r2SCAN molecular dynamics predicts that one impact of a neutral 15 eV Ar atom on F-modified Si(100) (13.5 F nm⁻² added to the bare p(2×2) buckled-dimer reconstruction) (incident along the normal, aimed at a point 0.1 Å from the highest atom, which is F, on a line that passes 0.10 Å from F 1.0 Å above the top and 1.01 Å from Si 0.2 Å below the top, slab at 0 K, depths below the host's highest atom, negative above it) (remark: the total energy wasn't well conserved; one trajectory, not a mean) has an E_kin,proj(t = 96.7 fs) of 0.26 eV, an E_kin,proj(t = 138 fs) of 0.32 eV, an E_kin,proj(t = 180 fs) of 0.19 eV, an E_kin,proj(t = 222 fs) of 0.55 eV, an E_kin,proj(t = 294 fs) of 0.64 eV and an E_kin,proj(t = 330 fs) of 0.61 eV.